Simulation summary

the surface dissociation step N2(ad) → 2 N(ad) on iridium(100) was studied in harmonic transition-state theory on r2SCAN+rVV10//rev-vdW-DF2 (remark: the same calculation in rev-vdW-DF2 missed its lab check on barriers), where its log10 of the forward rate constant in s⁻¹ (200 °C) equals -0.8, its log10 of the forward rate constant in s⁻¹ (300 °C) equals 1.3, its log10 of the forward rate constant in s⁻¹ (400 °C) equals 2.8, its log10 of the backward rate constant in s⁻¹ (300 °C, per site at unit coverages) equals 3.6 and its log10 of the reaction probability per collision from the gas (300 °C) equals -7.2.
the reaction Ru(dmpd)2* → Ru(dmpd)* + dmpd* on Ru(10-15) precovered with 5.9 CO per nm² (1.69 nm² cell, dmpd: 2,4-dimethylpentadienyl) was studied in harmonic transition-state theory on r2SCAN+rVV10//rev-vdW-DF2 (remark: the same calculation in rev-vdW-DF2 missed its lab check on clean surfaces' barriers; a lower path may have been missed; DFT didn't follow the whole path; may be too fast, as any rise to the separated fragments isn't counted), where its log10 of the forward rate constant in s⁻¹ (200 °C) equals 12.0, its log10 of the forward rate constant in s⁻¹ (300 °C) equals 12.2 and its log10 of the forward rate constant in s⁻¹ (400 °C) equals 12.3.
the CH3NH* → CH3N* + H* step on the (101) face of Al/Cu-terminated θ-CuAl2 was studied in harmonic transition-state theory on RPBE//rev-vdW-DF2, where its log10 of the forward rate constant in s⁻¹ (200 °C) equals 0.2, its log10 of the forward rate constant in s⁻¹ (300 °C) equals 2.5, its log10 of the forward rate constant in s⁻¹ (400 °C) equals 4.1 and its log10 of the backward rate constant in s⁻¹ (300 °C, per site at unit coverages) equals 2.2.
the surface reaction HI_ad → H_ad + I_ad on Rh(111) in the presence of 11.9 preadsorbed F per nm² (cell cross-section 1.01 nm^2) was studied in harmonic transition-state theory on rev-vdW-DF2 (remark: this method missed its lab check on clean surfaces' barriers; an adsorbed state may be short-lived; no saddle, as the path falls straight to the products), where its log10 of the forward rate constant in s⁻¹ (200 °C) equals 11.6, its log10 of the forward rate constant in s⁻¹ (300 °C) equals 11.6 and its log10 of the forward rate constant in s⁻¹ (400 °C) equals 11.7.
the reaction Mo(CH2CHCH2)Cp(CO)2* → MoCp(CO)2* + CH2CHCH2* on Mo(110) precovered with 4.6 O per nm² (cell cross-section 1.75 nm^2) was studied in harmonic transition-state theory on rev-vdW-DF2 (remark: this method missed its lab check on clean surfaces' barriers; may be too fast, as any rise to the separated fragments isn't counted), where its log10 of the forward rate constant in s⁻¹ (200 °C) equals 7.8, its log10 of the forward rate constant in s⁻¹ (300 °C) equals 8.6 and its log10 of the forward rate constant in s⁻¹ (400 °C) equals 9.2.